Calculated properties

- AlH₂SBr₃ [P2₁, monoclinic]: r2SCAN+rVV10 formation energy per atom -0.82 eV atom⁻¹
- Li2Cu4TiWTe8 [I-4m2]: HSE06 hybrid DFT formation energy per atom -0.38 eV atom⁻¹
- Si₂(CN₂)N₂ [Cmc2₁, orthorhombic]: r2SCAN+rVV10 formation energy per atom -0.80 eV atom⁻¹
- α-NbO₂ [I4₁/a, tetragonal]: r2SCAN+rVV10 formation energy per atom -2.83 eV atom⁻¹; vs lab value: formation enthalpy = -189.7 kcal/mol (298 K)
- Cs2WO3(TeO3) [P21/m]: HSE06 hybrid DFT formation energy per atom -1.75 eV atom⁻¹
- AgInS2 [R3m]: r2SCAN meta-GGA formation energy per atom -0.52 eV atom⁻¹
- Hf₂Nb₅Tc [Pmm2, orthorhombic]: r2SCAN meta-GGA formation energy per atom -0.11 eV atom⁻¹
- layered perovskite Ca₃Ti₂O₇: r2SCAN meta-GGA formation energy per atom -3.42 eV atom⁻¹; vs lab value: formation enthalpy = -3950.5 kJ/mol (298 K)
- YOBr [P4/nmm, tetragonal]: r2SCAN meta-GGA formation energy per atom -3.23 eV atom⁻¹
- CrFe₃Si₄ [Im3̄m, cubic]: r2SCAN meta-GGA formation energy per atom -0.17 eV atom⁻¹
- EuZnGaSi₅As₂ [P3̄m1, trigonal]: r2SCAN meta-GGA formation energy per atom -0.37 eV atom⁻¹
- LaNiC2 [Amm2]: r2SCAN meta-GGA formation energy per atom -0.34 eV atom⁻¹
- YSc₂Zr₂N₅ [R3̄m, rhombohedral]: r2SCAN meta-GGA formation energy per atom -2.03 eV atom⁻¹
- Be3SiO5 [P21]: r2SCAN meta-GGA formation energy per atom -2.93 eV atom⁻¹
- BAsO₃ [Pna2₁, orthorhombic]: r2SCAN meta-GGA formation energy per atom -1.88 eV atom⁻¹
- LiAlSiS₄ [I4̄, tetragonal]: r2SCAN meta-GGA formation energy per atom -1.16 eV atom⁻¹
- ScIrSe₃ [P2₁/c, monoclinic], treated as non-magnetic: r2SCAN meta-GGA formation energy per atom -1.01 eV atom⁻¹
- Cs₂₈HgZn₇P₁₄ [R3, rhombohedral]: HSE06 hybrid DFT formation energy per atom -0.39 eV atom⁻¹
- Be₂SiO₄ [I4̄2d, tetragonal]: r2SCAN meta-GGA formation energy per atom -2.93 eV atom⁻¹; vs lab value: Be2SiO4 (R-3): formation enthalpy = -2149.3 kJ/mol (298.15 K)
- Sr₃La₄C₁₄ [Immm, orthorhombic]: r2SCAN meta-GGA formation energy per atom -0.21 eV atom⁻¹
- NaTa3Ir3CuSnGeSb2 [R3m]: r2SCAN meta-GGA formation energy per atom -0.52 eV atom⁻¹
- K₂Cd₂W₂Te₄Br₃Cl₃ [P1̄, triclinic]: r2SCAN+rVV10 formation energy per atom -1.01 eV atom⁻¹
- Na2AgBi [Cmcm]: r2SCAN+rVV10 formation energy per atom -0.34 eV atom⁻¹
- TiTaN₂ [P6₃/mmc, hexagonal]: r2SCAN meta-GGA formation energy per atom -1.58 eV atom⁻¹